Computed values

r2SCAN meta-GGA gives ScZrS3 [P3m1] a crystallographic density D_x of 3.55 g cm⁻³, an energy relative to competing phases of 132 meV/atom, a crystal binding energy relative to isolated atoms of 5.62 eV atom⁻¹ and a total density of states (TDOS) at E_F of 0.41 per eV per atom.
r2SCAN meta-GGA gives SrErAl4 [P6/mmm] a heat of formation of -0.37 eV atom⁻¹.
Our DFT code (PBEsol) gives Si: the Si(001) surface with 1 C, 1 Ge and 1 H added, structure 75d8ea an E − E_initial of -4.13 eV.
r2SCAN meta-GGA predicts that sodium magnesium chloride (Na₂MgCl₄) [Pbam] has a volume per atom of 22.2 Å³ per atom.
r2SCAN+D4 gives Mo₃N₂S₆ [Amm2] a crystallographic density D_x of 3.36 g cm⁻³ and an energy relative to competing phases of 35 meV/atom.
r2SCAN meta-GGA gives strontium calcium oxide (Sr₂Ca₉O₁₁) [P1̄] a computed smallest valence-to-conduction band separation at the same k-point of 4.32 eV.
r2SCAN meta-GGA gives Y₄Ge₃SiO₁₄ [R3̄m] a crystallographic density D_x of 5.76 g cm⁻³, an energy relative to competing phases of 39 meV/atom and a crystal binding energy relative to isolated atoms of 6.28 eV atom⁻¹.
r2SCAN meta-GGA gives PdGe2Te3Se [R-3m] a volume per atom of 25.8 Å³ per atom.
BEEF-vdW predicts that the Y-Sc-Ni compound YScNi [P6̄2m] has a volume per atom of 21.5 Å³ per atom.
Our DFT code (PBEsol) predicts that C: diamond with 3 C removed, in charge state −1, structure 9e9d5a has an E − E_initial of -1.13 eV.
learned potential, on a structure that it relaxed and DFT didn't predicts that a (001) slab of lanthanum iridium silver germanide (LaIrAgGe₂) [P4/nmm] has an adsorption energy of atomic carbon with the structure optimized and evaluated by a machine-learning potential of 3.36 eV, a MLIP adsorption energy of CH₃ (MLIP-relaxed structure) of 0.84 eV and a ΔE_ads(C) − ΔE_ads(CH₃) (MLIP energies, MLIP-relaxed geometry) of 2.53 eV.
r2SCAN meta-GGA gives palladium rhodium telluride (PdRhTe₂) [Pmma] a heat of formation of -0.35 eV atom⁻¹.
VASP (PBEsol with hybrid band edges) gives CuGaO2, doped with 10^18.5 cm⁻³ Zn, grown at 900 °C with anion share 0.4 and copper share 1 a log10 of the compensating charge density in cm⁻³ of 17.
r2SCAN meta-GGA predicts that the Ni-Cu-Be-Ga compound Ni₃Cu₂Be₅Ga₂ [I4mm] has a largest atomic magnetic moment of 0.09 Bohr magnetons, a net magnetization of 0.01 T and an unsigned degree of spin polarisation at E_F of 5 %.
r2SCAN meta-GGA gives sodium thallium oxide (NaTlO₂) [R3̄m] a magnetic moment of 0.00 Bohr magnetons per atom.
r2SCAN+rVV10 gives the Ca-Th-Ni compound CaTh₃Ni₄ [Pmmn] (no spin) a crystallographic density D_x of 9.45 g cm⁻³, a crystal binding energy relative to isolated atoms of 5.45 eV atom⁻¹ and a total density of states (TDOS) at E_F of 0.671 per eV per atom.
r2SCAN meta-GGA gives copper titanium selenide (Cu₄TiSe₄) [P4̄3m] a volume per atom of 19.7 Å³ per atom.
HSE06 momentum matrix elements and transition energies gives the arsenic defect in Al₈Ga₂₈N₃₆ an electron capture coefficient (radiative) of 5.29 10⁻¹³ cm³/s.
r2SCAN meta-GGA gives AcSi₂P₂N₇ [Pmn2₁] a magnetic moment of 0.00 Bohr magnetons per atom.
r2SCAN+rVV10 predicts that Na3Tb5Cl18 [P-6] has a heat of formation of -2.58 eV atom⁻¹.
r2SCAN+rVV10 gives rubidium protactinium oxide (RbPaO₃) [Pm3̄m] a heat of formation of -3.40 eV atom⁻¹.
r2SCAN meta-GGA predicts that magnesium aluminum oxide (Mg₂Al₂O₅) [P3̄m1] has a volume per atom of 10.1 Å³ per atom.
DFT (PBE) gives a (111) slab of cubic Laves phase CeOs₂ a surface formation energy of 1.94 J/m².
DFT (PBEsol) predicts that Ba₄Zn₂SiSb₃ [Cm] has a magnetic moment of 0.00 Bohr magnetons per atom.
HSE06 hybrid DFT predicts that LiGaSnS4 [I-4] has a computed energy gap of 3.40 eV.
HSE06 hybrid DFT predicts that lead tin oxide (Pb₂SnO₆) [P3̄1m] has a computed energy gap of 1.87 eV.
PBEsol with Hubbard-I f levels gives EuAlSiH [P3m1] a computed Hubbard-I band gap, where it vanishes or is determined by a 4f level of 0.0 eV.
r2SCAN+rVV10 gives silver scandium titanium sulfide (AgScTiS₄) [Imma] a crystallographic density D_x of 3.83 g cm⁻³, a crystal binding energy relative to isolated atoms of 4.99 eV atom⁻¹ and a total density of states (TDOS) at E_F of 0.006 per eV per atom.
r2SCAN+rVV10 with independent particles and HSE06's gap, at long wavelengths gives Ca3Be4Zn2As6 [P-3m1] (gap: HSE06, wavelength: 589, thickness: 500) a static refractive index in the independent-particle approximation of 3.04 and a zero-frequency birefringence at the independent-particle level of 0.073.
DFT (PBE) predicts that the Ba-Th-Ir compound BaThIr₇ [R3̄m] has a magnetic moment of 0.00 Bohr magnetons per atom.
r2SCAN+rVV10 predicts that La₂GeI₂ [P3m1] has a magnetic moment of 0.00 Bohr magnetons per atom.
an independent-particle absorption spectrum (r2SCAN, shifted to HSE06's gap) gives Ca₃BN₃ [P4/mmm] (gap: HSE06, wavelength: 589, thickness: 500) a computed absorption onset relative to the band gap of 0.92 eV, a RI at 589 nm of 2.40 and a birefringence Δn at 589 nm of 0.497.